First-principles data

We ran r2SCAN + SOC on holes in Ba3GeO4 (Pmn21) and found that its Seebeck coefficient at 900 K (doping 1e+18 per cm³) is 747 μV/K, its Seebeck coefficient at 900 K (doping 1e+19 per cm³) is 549 μV/K, its Seebeck coefficient at 900 K (doping 1e+20 per cm³) is 353 μV/K and its Seebeck coefficient at 900 K (doping 1e+21 per cm³) is 174 μV/K.